{"formula": "Cs4AuH3", "sg": "Fmmm, #69", "case": "Fmm2 site ordering", "xc": "DFT-HSE06", "energy relative to the Pmmm order [meV/atom]": 1.606}